Q: What does CCSD(T)//ωB97X-D3(BJ) give for gaseous SiF2Cl2 (name: dichlorodifluorosilane)?
A: The vertical IE is 12.68 eV, the adiabatic IE is 12.08 eV and the adiabatic electron affinity EA_ad is 0.37 eV.

Q: What does ωB97M-V//ωB97X-D3(BJ) give for gaseous InFI2 (name: fluorodiiodoindium) (remark: not checked against measurements)?
A: The vertical IE is 10.02 eV, the adiabatic IE is 9.78 eV and the adiabatic electron affinity EA_ad is 2.42 eV.

Q: What does ωB97M-V//ωB97X-D3(BJ) give for gaseous Sb(OEt)3 (name: triethoxoantimony) (remark: not checked against measurements)?
A: The vertical IE is 9.47 eV, the adiabatic ionisation potential (AIP) for forming the rearranged cation is 8.40 eV, the adiabatic electron affinity EA_ad is 0.27 eV and the VDE (anion) is 2.21 eV.

Task: estimate the B2GP-PLYP-D3(BJ)//ωB97X-D3(BJ) result for gaseous Pt(CO)2(OH2) (name: aquadicarbonylplatinum) (remark: not checked against measurements).
Answer: vertical IE 9.01 eV, EA_vert 0.32 eV, AEA (anion consists of loosely bound fragments) 1.18 eV and VDE (fragmented anion, loosely held together) 1.31 eV

Task: estimate the r²SCAN-D4//ωB97X-D3(BJ) result for gaseous MoCl(OMe) (name: chloro(methoxo)molybdenum) (remark: not checked against measurements).
Answer: vertical IE 7.81 eV, adiabatic IE 7.31 eV, EA_vert 0.64 eV, adiabatic electron affinity EA_ad 1.41 eV and VDE (anion) 1.92 eV

Task: estimate the CCSD(T)//ωB97X-D3(BJ) result for gaseous SnMeEt (name: ethyl(methyl)tin) (remark: not checked against measurements).
Answer: vertical IE 7.94 eV, adiabatic IE 7.61 eV, EA_vert 0.71 eV, adiabatic electron affinity EA_ad 0.81 eV and VDE (anion) 0.84 eV

Task: estimate the B2GP-PLYP-D3(BJ)//ωB97X-D3(BJ) result for gaseous PhCF3 (name: trifluoromethylbenzene).
Answer: vertical IE 9.85 eV and adiabatic IE 9.60 eV

Q: What does B2GP-PLYP-D3(BJ)//ωB97X-D3(BJ) give for gaseous InMe(OH)2 (name: dihydroxo(methyl)indium) (remark: not checked against measurements)?
A: The vertical IE is 10.66 eV, the adiabatic IE is 9.58 eV, the adiabatic electron affinity EA_ad is 0.75 eV and the VDE (anion) is 1.67 eV.

Task: estimate the PBE0-D3(BJ)//ωB97X-D3(BJ) result for gaseous InMe(NMe3) (name: methyl(trimethylamine)indium) (remark: not checked against measurements).
Answer: vertical IE 6.55 eV and adiabatic IE 6.29 eV

Task: estimate the r²SCAN-D4//ωB97X-D3(BJ) result for gaseous SiCl(OEt) (name: chloro(ethoxo)silicon) (remark: not checked against measurements).
Answer: vertical IE 9.36 eV, adiabatic IE 8.68 eV, adiabatic electron affinity EA_ad 0.60 eV and VDE (anion) 1.05 eV

Task: estimate the CCSD(T)//ωB97X-D3(BJ) result for gaseous BCl2(AsH3) (name: (arsine)dichloroboron) (remark: not checked against measurements).
Answer: vertical IE 6.50 eV, adiabatic IE 5.94 eV, EA_vert 0.36 eV, adiabatic electron affinity EA_ad 1.29 eV and VDE (anion) 2.21 eV

Task: estimate the CCSD(T)//ωB97X-D3(BJ) result for gaseous Rh(PMe3) (name: (trimethylphosphine)rhodium) (remark: not checked against measurements).
Answer: vertical IE 6.42 eV and adiabatic IE 6.26 eV

Q: What does ωB97M-V//ωB97X-D3(BJ) give for gaseous AsH(NMe2) (name: (dimethylamido)hydridoarsenic) (remark: not checked against measurements)?
A: The vertical IE is 6.95 eV, the adiabatic IE is 6.77 eV, the EA_vert is 0.37 eV, the adiabatic electron affinity EA_ad is 0.92 eV and the VDE (anion) is 1.21 eV.

Task: estimate the PBE0-D3(BJ)//ωB97X-D3(BJ) result for gaseous IrH(CO)4 (name: tetracarbonylhydridoiridium) (remark: not checked against measurements).
Answer: vertical IE 9.12 eV, adiabatic IE 8.28 eV, adiabatic electron affinity EA_ad 0.70 eV and VDE (anion) 1.92 eV

Q: What does PBE0-D3(BJ)//ωB97X-D3(BJ) give for gaseous SnHCl3 (name: trichlorohydridotin) (remark: not checked against measurements)?
A: The vertical IE is 11.37 eV, the adiabatic IE is 10.78 eV, the EA_vert is 0.54 eV, the adiabatic electron affinity EA_ad is 1.92 eV and the VDE (anion) is 3.24 eV.

Task: estimate the CCSD(T)//ωB97X-D3(BJ) result for gaseous AlHPh (name: hydrido(phenyl)aluminium) (remark: not checked against measurements).
Answer: vertical IE 7.30 eV, adiabatic IE 6.48 eV, EA_vert 0.87 eV, adiabatic electron affinity EA_ad 1.29 eV and VDE (anion) 1.59 eV